When an Al-on-Mg substitution in tetragonal CaMgGa2 in P4/mmm, tetragonal (1 out of 8) is calculated with DFT-r2SCAN, the a is 3.462 Å, the lattice parameter c is 6.976 Å, the average distance from the dopant site to its 8 nearest neighbors is 2.757 Å and the volume change per atom is -0.520 %. We ran DFT-r2SCAN on Pd substituting for Ag (site 2 of 3) in Ag5Cu3 in R-3m (1 in 20) and found that its a is 2.807 Å, its lattice parameter c is 53.31 Å, its average distance from the dopant site to its 12 nearest neighbors is 2.850 Å and its volume change per atom is -0.599 %. We ran DFT-r2SCAN on a P-on-S substitution (site 3 of 4) in tetragonal Pb7SnS8 in P4/mmm, tetragonal (1 out of 16) and found that its a is 5.928 Å, its lattice parameter c is 11.92 Å, its average distance from the dopant site to its 6 nearest neighbors is 2.910 Å and its volume change per atom is -0.894 %. When tetragonal Hf2CoN2 in I4/mmm, tetragonal is calculated with DFT-PBEsol, the a is 3.134 Å, the lattice parameter c is 11.61 Å, the ρ is 12.93 g cm⁻³, the mean nearest-neighbour distance is 2.031 Å and the minimum distance between any two atoms is 1.914 Å.